When cleavage of Al(CH3)2Cl* into Al(CH3)2* + Cl* on a RuAl(100) slab terminated by Al and pre-covered by 2.5 acac per nm² (1.61 nm² cell, acac: acetylacetonate) is calculated with r2SCAN+rVV10//rev-vdW-DF2 (remark: the same calculation in rev-vdW-DF2 missed its lab check on clean surfaces' barriers; the saddle has no imaginary mode on a rigid slab; any barrier to entering the layer is left out), the energy of the transition state relative to the gas-phase reactant is -1.17 eV.

We ran r2SCAN+rVV10 on the reaction B(C2H5)2* → BC2H5* + H* + C2H4(g) (β-hydride elimination; the group's β H atom goes to a surface Ge atom that is three or more bonds from its site) at the two atoms of one dimer (Ge-B(C2H5)2 and Ge-H) on Ge monolayer on Si(001)-(2×1), bare except at the reaction site (surface cell area 2.36 nm²) (remark: the saddle covers only part of the step) and found that its H-Ge distance at the transition state (a bond that the reaction forms) is 1.62 Å, its C-H distance at the transition state (a bond that the reaction breaks) is 1.71 Å, its B-C distance at the transition state (a bond that the reaction breaks, shorter of two) is 1.57 Å, its B-C distance at the transition state (a bond that the reaction breaks, longer of two) is 2.09 Å and its lower bound on the transition state's imaginary frequency is 812 cm-1.

When W on Ga's site near the interface of amorphous Al2O3 on β-Ga2O3(-201) (0.3 Å into β-Ga2O3 from interface 1) is calculated with r²SCAN (remark: one site in one model; shallow levels aren't counted), the stable charge with the Fermi level at the VBM of β-Ga2O3 is 3 e and the stable charge with the Fermi level at the CBM of β-Ga2O3 is 1 e.

When the band of the antisymmetric C-H stretch of CH3 bonded to C (2 modes per cell) at the reacting site after the step N-H* + Si(nPr)(OMe)3 → N-Si(nPr)(OMe)2* + MeOH on β-Si3N4(0001) with 6.0 NH2 and 6.0 NH per nm² (1.5 nm² cell) is calculated with r2SCAN+rVV10 (remark: such values missed their lab check in r2SCAN+rVV10; the product may have lower forms), the harmonic wavenumber (intensity-weighted mean) is 3078 cm-1, the anharmonic wavenumber (Morse estimate) is 2948 cm-1 and the harmonic wavenumber with D in place of H is 2279 cm-1.

We ran HSE06-D3(BJ)//r2SCAN+rVV10 on the reaction O-GaMe2* + N2O → O-GaMe(OMe)* + N2 (oxidant's insertion; following O-H* + GaMe3 → O-GaMe2* + CH4; the grafted Ga is bonded to one O and one OH of the surface) on α-cristobalite SiO2(101) surface with 4.9 single silanol groups/nm² (1.63 nm² surface cell) and found that its computed gap of the thin slab with its surface states (before the step) is 6.05 eV, its highest occupied level of the slab (before the step, relative to vacuum) is -7.37 eV, its lowest unoccupied level of the slab (before the step, relative to vacuum) is -1.32 eV, its computed gap of the thin slab with its surface states (at the transition state) is 3.26 eV, its computed gap of the thin slab with its surface states (after the step, with any gaseous product gone) is 6.34 eV and its highest occupied level of the slab (after the step, with any gaseous product gone, relative to vacuum) is -7.56 eV.

We ran ωB97M-V//ωB97X-D3(BJ) on the gas-phase insertion reaction of SiCl2 with VCl4 giving V(SiCl3)Cl3 (remark: this method missed its lab check on transition metals' reaction enthalpies) and found that its reaction enthalpy at 298 K is -131.1 kJ/mol, its Gibbs energy of reaction at 100 °C and 1 bar is -68.5 kJ/mol, its Gibbs energy of reaction at 200 °C and 1 bar is -50.3 kJ/mol, its Gibbs energy of reaction at 300 °C and 1 bar is -32.0 kJ/mol and its Gibbs energy of reaction at 400 °C and 1 bar is -13.7 kJ/mol.

When the (V_Ga–Be_Ga) defect complex in wurtzite gallium(III) nitride (P6_3mc) (charge -2, spin 1, about C1 symmetry, nucleus: Ga with 4 N at 1.92 to 1.96 Å, 5.23 Å from the atom with the most spin) is calculated with HSE (remark: the isotropic part lacks core polarization), the principal ⁶⁹Ga hyperfine value (smallest in size) is -49.8 MHz, the principal ⁶⁹Ga hyperfine value (middle in size) is -51.2 MHz and the principal ⁶⁹Ga hyperfine value (largest in size) is -51.4 MHz.

We ran r2SCAN with a full core hole on an O atom (neighbours Ga at 1.89 Å (which has 5 O), In at 2.16 Å (5 O), In at 2.26 Å (5 O), In at 2.26 Å (6 O)) in InGaZnO4 (amorphous, low density, 5.24 g/cm³) (pristine, quenched model 6, 1 eV broadening, energies calibrated against the measured ZnO peak) (remark: such values missed their lab check; a learned potential made the glass) and found that its onset of the O K-edge absorption (where the cross-section reaches 0.25 Mb) is 532.08 eV, its centroid of the O K-edge absorption (over 528 to 548 eV) is 538.34 eV, its peak energy of the O K-edge absorption (1st of 2 peaks) is 534.5 eV and its peak energy of the O K-edge absorption (2nd of 2 peaks) is 537.0 eV.

When the (Zn_Al–Zn_Al) defect complex in sapphire (aluminium oxide) (charge -1, spin 1/2, about C1 symmetry, nucleus: O with 3 Al at 1.82 to 1.95 Å and 1 Zn at 2.15 Å, 2.78 Å from the atom with the most spin) is calculated with r2SCAN on HSE06 geometries (remark: HSE06, which gave the structure, may spread the hole too far), the net spin on the atom (in its Voronoi cell) is 0.076 electrons.

We ran HSE on In on P's site in zinc-blende InP (F-43m) (net spin 2 μB at charge 0 and 1 μB at charge -1) (remark: such barriers missed their lab check, and real ones can be far lower) and found that its Marcus capture barrier (electron capture at charge 0) is 0.01 eV and its Marcus capture barrier (hole capture at charge -1) is 0.55 eV.

We ran r²SCAN on the Ir_Zr defect in zirconium disilicide (Cmcm) and found that its Bader charge of Ir is -1.97 e, its magnetic moment of Ir is 0 μB, its relaxation volume is -2.1 Å³ and its shortest Ir-Si distance is 2.36 Å.

When the Br_N defect in c-boron nitride is calculated with r2SCAN with HSE06 band edges (remark: a charge may not be stable; the host's gap may be too narrow), the transition level above valence band (0/-1) is 5.75 eV and the transition level below conduction band (0/-1) is 0.04 eV.

When the polar Pca2₁ phase of HfO2 with 12.5 cat.% Y and compensating vacancies on 3.12% of O sites ((001) film, -2% biaxial strain, one Hf28Y4O62 SQS) is calculated with r2SCAN+rVV10 (remark: not checked against measurements), the lattice constant a is 5.139 Å, the lattice constant b is 4.956 Å and the lattice constant c is 5.178 Å.

We ran CCSD(T)//ωB97X-D3(BJ) on the gas-phase dissociative electron attachment e⁻ + BMe2(Me-amd) → BMe2⁻ + Me-amd (Me-amd: N,N'-dimethylacetamidinato) (remark: not checked against measurements) and found that its thermochemical threshold energy at 0 K is 5.00 eV.

We ran binary-encounter-Bethe (BEB) theory on G0W0 levels//ωB97X-D3(BJ) on gaseous Mo(EtCp)(NO) (name: (ethylcyclopentadienyl)(nitrosyl)molybdenum) (remark: not checked against measurements; a ground state's spin is unsure) and found that its total electron-impact ionization cross section at 50 eV is 26.8 Å², its total electron-impact ionization cross section at 70 eV is 28.1 Å², its total electron-impact ionization cross section at 100 eV is 27.3 Å², its total electron-impact ionization cross section at 200 eV is 21.7 Å², its total electron-impact ionization cross section at 500 eV is 12.7 Å² and its total electron-impact ionization cross section at 1000 eV is 7.72 Å².

We ran r2SCAN-D4/SMD//B3LYP-D4 on the aqueous etch step in which OH⁻ breaks the Si-O bond of the Ga-silicate cluster SiF3-OGa(OH)2(H2O) (3 additional explicit water molecules, 1 M etchant, associative mechanism) (remark: this method missed its lab check; the vibrations don't confirm a saddle; includes the metal's uptake of water; the metal may hold too few waters; forms with a further bridge, which can be much lower, were left out) and found that its Gibbs energy of the fourth transition state relative to the separated reactants (Si-O breaks and H transfer, 25 °C) is -44.6 kJ/mol.

When diffusion of the pair of substitutional Ti and a vacancy on Al sites along the (112)[1-10] symmetric tilt grain boundary in θ-CuAl2 is calculated with r²SCAN (remark: not checked against measurements; the defect's lowest form includes an antisite, and might come apart; a path might leave an antisite behind; a lower path may exist), the migration barrier (along [1-10]) is 1.96 eV, the migration barrier (along [11-1]) is 1.96 eV, the migration barrier in the easiest direction minus the bulk's is 0.46 eV and the migration barrier in the easiest direction minus the bulk's, plus the segregation energy is -0.02 eV.

When β-Ga2O3 (C2/m) with substitutional Re_Ga at a concentration of 3.2×10²¹ cm⁻³ (8.33% of Ga sites) (charge-neutral periodic doping, site bonded to 6 oxygen atoms, cell fixed to the undoped r2SCAN lattice, no spin-orbit interaction) is calculated with r²SCAN (remark: not checked against measurements; dopant states pin the Fermi level, so the carrier count is an estimate), the computed mean energy of the majority-spin impurity band in the gap (above the valence band edge) is 2.68 eV, the computed bottom of the majority-spin impurity band in the gap (above the valence band edge) is 2.40 eV, the computed top of the majority-spin impurity band in the gap (above the valence band edge) is 3.00 eV, the filling of the majority-spin impurity band in the gap is 100 %, the share on Re of the majority-spin impurity band in the gap is 78 % and the share on Re's neighbors of the majority-spin impurity band in the gap is 14 %.

We ran r²SCAN on Ta segregant at the Al-terminated Ir(111)/α-Al2O3(0001) coincidence interface (Γ = 1/0.77 atoms/nm², 3:1 interface supercell, twisted by 30°, Al2O3 lattice strained -1.1% and -1.1%) (remark: not checked against measurements; an idealized interface, with no sites tried inside the Al2O3; the cell's two interfaces act on each other across the thin layer) and found that its segregation energy from a substitutional site in bulk Ir (negative if bound) (most stable site) is -0.52 eV.

We ran PBEsol on rescaled r2SCAN geometries on a free-standing 1.82 nm thick (111) film of Nb (Im-3m) (19 atomic layers, 300 K, current along [10-1]) (remark: not checked against measurements; functionals differ widely on its moments) and found that its ballistic conductance per width (Fermi level shifted by -0.2 eV) is 20.4 G₀/nm, its ballistic conductance per width (Fermi level shifted by -0.1 eV) is 17.5 G₀/nm, its ballistic conductance per width (Fermi level shifted by +0.1 eV) is 14.4 G₀/nm and its ballistic conductance per width (Fermi level shifted by +0.2 eV) is 13.1 G₀/nm.

When the (V_O–Si_Zr) defect complex in m-zirconium oxide (net charge 0, oxygen site of coordination number 3, defect symmetry C1) is calculated with HSE06 at r2SCAN's lattice, the mean distance from Si to 2 O neighbours (for the defect's Si) is 1.707 Å.

When an intermediate of the gas-phase ligand exchange Cu(acac)2 + SiCl4 → Cu(acac)Cl + SiCl3OC(CH3)(CHC(CH3)(O)) (doublet, with both the old and the new bonds; acac: acetylacetonate) is calculated with PBE0-D3(BJ)//ωB97X-D3(BJ) (remark: not checked against measurements), the enthalpy at 298 K relative to the separated reactants is 31.5 kJ/mol.

When Ag_n (n = 4) on O-precovered Mo(110) (½ ML O in threefold hollows, 2×1 periodicity) (best structure from the search, no reaction with the substrate) is calculated with RPBE (remark: the same calculation in r2SCAN+rVV10 missed its lab check; a larger cell may hold a lower, longer shape), the binding energy per atom against isolated adatoms (positive if bound) is 0.08 eV, the energy to detach one atom as an isolated adatom is -0.05 eV, the energy per atom relative to the bulk metal is 0.44 eV and the binding energy per atom against free atoms (positive if bound) is 1.58 eV.

When the (V_Ga–F_O) defect complex in beta-gallia (Ga site with 4 O neighbours at a mean 1.84 Å and O site with 3 Ga neighbours at a mean 1.91 Å, magnetic moment 3 μ_B at q = +1 and 2 μ_B at q = 0, metastable configuration at q = 0) is calculated with r²SCAN (remark: the spin is unsure; the host also self-traps holes; from an extrapolated curve; such barriers missed their lab check, and real ones can be far lower), the classical capture barrier from the configuration-coordinate curves (hole capture at charge 0) is 0.10 eV and the Marcus capture barrier (hole capture at charge 0) is 0.10 eV.

We ran HSE on the (H_i–O_As) defect complex in zinc blende gallium(III) arsenide (F-43m) (total spin moment of 1 μB in the +1 charge state and 0 μB in the 0 charge state, with a metastable structure in the 0 charge state) (remark: one charge is never the lowest (negative U); it has rearranged away from the named sites; one vibration describes it poorly; such barriers missed their lab check, and real ones can be far lower) and found that its classical capture barrier from the configuration-coordinate curves (electron capture at charge +1) is 0.30 eV.

We ran ωB97M-V/SMD//B3LYP-D4 on the Ge–Si bond oxidation reaction between Ge(OH)3-SiH3 (cluster representation of SiGe) and the aqueous H2O2/HF system (stepwise oxidation mechanism, with 3 additional explicit waters, etchant as a preformed complex at 1 M) (remark: this method missed its lab check; no saddle was found, so a constrained structure stands in for it) and found that its electronic energy of the second transition state relative to the separated reactants (Ge-Si breaks) is -25.2 kJ/mol.

We ran transition-state theory on PBEsol with r2SCAN+rVV10's prefactor on a Bi adatom on W(100) (remark: the same calculation in r2SCAN+rVV10 missed its lab check on barriers) and found that its rate per path of hopping in the easiest direction (25 °C) is 0.00015 s⁻¹, its rate per path of hopping in the easiest direction (100 °C) is 0.28 s⁻¹, its rate per path of hopping in the easiest direction (250 °C) is 1400 s⁻¹ and its rate per path of hopping in the easiest direction (400 °C) is 170000 s⁻¹.

We ran DD-RSH-CAM on the S_Se defect in ordered Mg0.125Zn0.875Se (F-43m) (ordered alloy, 16e site, first shell of 3 Zn and 1 Mg atoms, mean neighbour distance 2.47 Å) and found that its only stable charge is 0.00 e.

We ran r2SCAN+rVV10 on tetragonal (P42/nmc) Hf0.5Zr0.5O2:Ga with Ga at a cation-site fraction of 12.5% and compensating V_O at an O-site fraction of 3.12% (-2% biaxial strain relative to the polar phase's (001) plane, lowest-energy orientation for this phase, one Hf14Zr14Ga4O62 SQS cell) (remark: the tetragonal cell is distorted, and is tetragonal only on average) and found that its mean Bader charge of Ga is 1.99 e.

We ran r²SCAN on cleavage through a sheet of Si on Ti sites in the (100) plane of titanium mononitride (Fm-3m) (Si coverage 2.79 nm⁻², i.e. 1 per 4 surface primitive cells, neutral supercell, 2.12 Å interplanar spacing at the cut, both fracture faces terminated by Ti and N) and found that its rigid separation energy (at a rigid opening of 2.2 Å) is 3.372 J/m² and its rigid separation energy (rigidly separated, far apart) is 3.621 J/m².

We ran PBEsol on HSE06 geometries on the (V_O–Zr_Hf) defect complex in ferroelectric orthorhombic hafnium dioxide (charge +1, spin 1/2, on the O site with 3 Hf at a mean 2.10 Å, about C1 symmetry, nucleus: Zr with 6 O at 2.11 to 2.21 Å, part of the defect and with the most spin) (remark: the electron may be partly the host's own; the isotropic part lacks core polarization) and found that its axial ⁹¹Zr hyperfine coupling b (A∥ = a + 2b) is -15.0 MHz.

We ran RPBE//rev-vdW-DF2 on CH3CCH adsorbate on D0₂₃-type ZrAl3(110), Al termination (remark: the same calculation in rev-vdW-DF2 missed its lab check on binding energies) and found that its harmonic free energy of adsorption at 10 Pa (200 °C) is -0.20 eV, its harmonic free energy of adsorption at 10 Pa (300 °C) is 0.07 eV and its harmonic free energy of adsorption at 10 Pa (400 °C) is 0.33 eV.